Formula	Space group	Case	Theory	Remark	Result
Cd8S6SeTe	Pm	-	N12-SX	-	calculated minimum vertical band gap 1.108 eV
Ag2MnSb2Se6	C2	ordered, space group C2, 67% unlike pairs	r2SCAN+rVV10	-	N(E) within ~0.4 eV of E_F 0.379 states/eV per atom; spin polarization P close to the Fermi level 38.55 %; largest single-site spin moment (m_max) 4.252 Bohr magnetons
Cu4In3SbSn2	P3m1	-	r2SCAN meta-GGA	-	crystallographic density D_x 7.829 g cm⁻³; average distance from each atom to its closest neighbor 2.629 angstrom; unit-cell parameter a 4.306 angstrom; cell parameter along the c axis 12.65 angstrom; avg. NN distance at the Cu site (8 neighbors) 2.715 angstrom
Au2PbSn3	P-4m2	-	DFT (PBEsol)	doubtful: the k-mesh, or the interpolation on it, may be too coarse	N(E) within ~0.4 eV of E_F 0.562 states/eV per atom
BaIn6Sn2	P4/mmm	-	r2SCAN+SOC	-	calculated band-gap energy 0.0 eV
SrNiPb2	Cmcm	at 1.5 GPa	r2SCAN meta-GGA	-	unit-cell parameter a 4.729 angstrom; b-axis lattice constant 18.61 angstrom; cell parameter along the c axis 4.725 angstrom; crystallographic density D_x 8.959 g cm⁻³; average distance from each atom to its closest neighbor 2.801 angstrom; minimum distance from Sr to its nearest neighbors 3.515 angstrom
As3Ga5NP	R3m	-	PET-OMat-S (machine-learned potential)	-	formation enthalpy -0.2 eV atom⁻¹
hafnium pentatelluride (HfTe5)	Cmcm	-	r2SCAN meta-GGA	doubtful: it includes the strain energy of another functional's geometry	formation enthalpy -0.5 eV atom⁻¹
Br4C4S3	P-1	-	HSE06+D3(BJ)	-	calculated band-gap energy 2.5 eV
AgAlSe2O8	C2/m	at 2 GPa	sX-LDA	-	calculated minimum vertical band gap 4.687 eV
FNa2S2V	C2/m	-	PBEsol+DMFT	-	calculated band-gap energy 0.0 eV
xenon tetrafluoride (XeF4)	I4/m	[001], [110] shear strain component = +3%	PET-MAD-S 1.6+D3(BJ) (machine-learned potential)	-	strain energy E_s -0.054 meV per atom; τ_shear 0.033 GPa
Sc2Co3Si	P63/mmc	-	r2SCAN meta-GGA	-	bulk modulus B_0 168 GPa
MnBBiO	Pmc21	-	DFT (PBEsol)	-	net spin moment 0.0 μB per atom
Hg2PbTe4Zn	P-4m2	-	r2SCAN+rVV10+SOC	doubtful: the gap is so narrow that the bands may be inverted	CBM effective mass 0.16 m_0
ClEuF	P4/nmm	uniaxial strain ∥ [001]: -1%	HSE06 hybrid DFT	-	calculated band-gap energy 2.6 eV
Al2NiPt	I-4m2	-	DFT (PBEsol)	without LO-TO splitting	ω_max(Γ) 375 cm-1
GaHgIr2	Pm-3m	-	DFT (PBEsol)	-	volume 15 A^3/atom
BiO6SbSr2	C2/m	-	DFT (PBEsol)	-	volume 15 A^3/atom
CoV2	P-3m1	-	DFT (PBEsol)	-	N(E) within ~0.2 eV of E_F 1.106 states/eV per atom; spin polarization P close to the Fermi level 45.72 %; largest single-site spin moment (m_max) 0.709 Bohr magnetons
Al4Cu2Ni	Cmmm	-	DFT (PBEsol)	-	θ_D from elastic constants 543.7 K
Co5Al	P4/mmm	on the lattice of Pt5Al	r2SCAN meta-GGA	-	net spin moment 1.6 μB per atom
C8Hf2Ta3V3	P2/m	-	MACE-MPA-0 (machine-learned potential)	without LO-TO splitting	ω_max(Γ) 703 cm-1
Cr2Ta3W3	Immm	-	r2SCAN+rVV10	doubtful: it includes the strain energy of another functional's geometry	formation enthalpy 0.1 eV atom⁻¹